[GGA-PBEsol] CuIn₂AsS₂(100) surface (I-4m2), 8.1 Å thin film: surface energy γ = 0.48 J/m2
[HSE] Mg₅Rh₆Bi(010) surface (Cmmm), 19.8 Å thin film (remark: doubtful: it includes the strain energy of another functional's geometry): surface energy γ = 1.75 J/m2
[r²SCAN+SOC] ordered Hf₁.₅Zr₀.₅CN(010) surface (C2/m), 6.5 Å thin film (remark: doubtful: it includes the strain energy of another functional's geometry): surface energy γ = 3.33 J/m2
[r²SCAN+SOC] Ru5RhPt2 (P3m1), (11-20) surface, 6.8 Å film (remark: doubtful: it includes the strain energy of another functional's geometry): surface energy γ = 3.01 J/m2
[DFT-LDA] MoRuGe4 (P21/m), (100) surface, 18.9 Å film (remark: doubtful: it includes the strain energy of another functional's geometry): surface energy γ = 1.44 J/m2
[BEEF-vdW] CuSn₂(110) surface (Fm-3m), 11.3 Å thin film (remark: doubtful: it includes the strain energy of another functional's geometry): surface energy γ = 0.44 J/m2
[HISS] SnO₂ (tin dioxide) (Pnma), (001) face, 5.6 Å thin film (remark: doubtful: it includes the strain energy of another functional's geometry): surface energy γ = 0.99 J/m2
[HISS] ScZrPSe(11-20) surface (R3m), 7.3 Å thin film (remark: doubtful: it includes the strain energy of another functional's geometry): surface energy γ = 1.40 J/m2
[HISS] ordered CdS₀.₂₅Se₀.₅Te₀.₂₅(100) surface (I-42m), 9.2 Å thin film (remark: doubtful: it includes the strain energy of another functional's geometry): surface energy γ = 0.76 J/m2
[PET-MAD-S 1.6 (machine-learned potential)] AgInSn(110) surface (F-43m), 11.7 Å thin film: surface energy γ = 0.59 J/m2
[optB88-vdW] Sr₃In₄Ga₂(010) surface (C2/m), 7.3 Å thin film (remark: doubtful: it includes the strain energy of another functional's geometry): surface energy γ = 0.72 J/m2
[PET-OMat-S (machine-learned potential)] orthorhombic dichromium boride(010) surface, 3.6 Å thin film: surface energy γ = 3.42 J/m2
[HSE] Cd₂HgTe₃(010) surface (Imm2), 13.8 Å thin film: surface energy γ = 0.23 J/m2
[HSE] LiBaGaP₂(100) surface (C2/m), 10.8 Å thin film: surface energy γ = 0.90 J/m2
[GGA-PBEsol] BaMgS₂(100) surface (Pnma), 7.1 Å thin film: surface energy γ = 0.59 J/m2
[EAM (force field)] D023 MgAg3 (I4/mmm), (100) surface, 8.1 Å film: surface energy γ = 0.79 J/m2
[vdW-DF2] Np₂Pt₂In(100) surface (P4/mbm), 7.6 Å thin film (remark: not the ground state; doubtful: it includes the strain energy of another functional's geometry): surface energy γ = 1.00 J/m2
[PET-MAD-S 1.6 (machine-learned potential)] TaNb4 (I4/m), (001) surface, 6.5 Å film: surface energy γ = 2.69 J/m2
[PET-OMat-S (machine-learned potential)] PuIn(110) surface (P4/mmm), 6.6 Å thin film: surface energy γ = 0.86 J/m2
[r²SCAN] Sc₂Zr₂O₇(010) surface (C2/m), 13.3 Å thin film: surface energy γ = 1.17 J/m2
[WC] YAgS₂(110) surface (C2/m), 11.5 Å thin film (remark: doubtful: it includes the strain energy of another functional's geometry): surface energy γ = 0.63 J/m2
[r²SCAN+SOC] Zr5S2 (C2/c), (001) surface, 12.7 Å film (remark: doubtful: it includes the strain energy of another functional's geometry): surface energy γ = 1.68 J/m2
[HSE] Mo₂Zn(10-10) surface (P-3m1), 11.5 Å thin film (remark: doubtful: it includes the strain energy of another functional's geometry): surface energy γ = 3.36 J/m2
[HSE12s] Nb7Ru (I4/mmm), (100) surface, 6.9 Å film (remark: doubtful: it includes the strain energy of another functional's geometry): surface energy γ = 2.62 J/m2
[GGA-PBEsol] Pb₄SnS₅(010) surface (C2/m), 4.1 Å thin film: surface energy γ = 0.25 J/m2
[GGA-PBEsol] PbNbF₆(001) surface (Fm-3m), 8.8 Å thin film: surface energy γ = 0.14 J/m2
[WC] Ta3Ge2 (P4/mbm), (100) surface, 13.6 Å film (remark: doubtful: it includes the strain energy of another functional's geometry): surface energy γ = 2.22 J/m2
[r²SCAN] CoPd₃Ni₃(110) surface (Imm2), 10.6 Å thin film (remark: doubtful: it includes the strain energy of another functional's geometry): surface energy γ = 1.62 J/m2
[MACE-MPA-0 (machine-learned potential)] Zr6SnBi2 (P-62m), (10-10) surface, 13.3 Å film: surface energy γ = 1.06 J/m2
[r²SCAN] La₂ScTiO₆(010) surface (P2₁/c), 5.7 Å thin film: surface energy γ = 1.17 J/m2
[HSE] Ag₂Al(010) surface (Cm), 8.7 Å thin film (remark: doubtful: it includes the strain energy of another functional's geometry): surface energy γ = 0.96 J/m2
[r²SCAN+rVV10] FrRbCu2Te2 (Cm), (010) surface, 4.3 Å film: surface energy γ = 0.52 J/m2